Calculated properties

formula; space group; system; observed; theory; remark; result
Be₂CdTe₆Zn₃; P3m1, no. 156; -; -; PET-OMat-S (machine-learned potential); -; formation energy -0.39 eV per atom
Ba₃Mn₂O₅; Immm, no. 71; -; -; r²SCAN; "not the ground state; without LO-TO splitting"; highest zone-center phonon 508 cm⁻¹
B₂BaPt₃; P6/mmm, no. 191; -; -; HSE; doubtful: it includes the strain energy of another functional's geometry; formation energy -0.46 eV per atom
beta-Ga2Se3; Cc; +4.5% biaxial strain in the (010) plane, other dimensions held; unstrained Ga2Se3 (β, Cc): band gap 1.96 eV (300 K, indirect, electroabsorption); GGA-PBEsol; -; calculated band gap 0.93 eV
IrMgTiZn; F-43m, no. 216; -; -; optPBE-vdW; -; formation energy -0.49 eV per atom
HfMo₃N₄; I4/mmm, no. 139; -; -; BEEF-vdW; -; formation energy -0.42 eV per atom
Li₃Lu₂Pb₃Pt₃Sc; Imm2, no. 44; -; -; DFT-LDA; doubtful: it includes the strain energy of another functional's geometry; formation energy -0.76 eV per atom
Nb₄Zr; R-3m, no. 166; -; -; r²SCAN; without LO-TO splitting; highest zone-center phonon 178 cm⁻¹
hexagonal gallium nitride; -; [0001]–[1-100] shear strain: +4.5%; "GaN (P63mc): thermal conductivity 2 W/(cm K) (single crystal, 1e+18 carriers per cm³, in the basal plane, 298 K, n-type, laser flash); unstrained GaN (P63mc): thermal conductivity 2 W/(cm K) (approximate); unstrained GaN (wurtzite, P63mc): thermal conductivity 225 W/(m K) (along c, low defect density, natural isotopes)"; PET-OMAD-S (machine-learned potential); -; "mean lattice thermal conductivity at 300 K 199.2 W/(m K); lattice thermal conductivity across the c axis at 300 K 200.1 W/(m K); lattice thermal conductivity along the c axis at 300 K 197.5 W/(m K); mean lattice thermal conductivity at 300 K with a single isotope of each element 260.9 W/(m K)"
BaSrSi4; Immm; -; -; HISS; -; calculated band gap 0.00 eV
N₄Nb₄O₃S; P1, no. 1; -; -; DFT-LDA; -; formation energy -1.75 eV per atom
Zn3Y2Mn; P4/mmm; -; -; AM05; -; "density of states within about 0.4 eV of the Fermi level 0.830 states/eV per atom; spin polarisation near the Fermi level -17.47 %; largest spin moment on one atom 3.398 μB"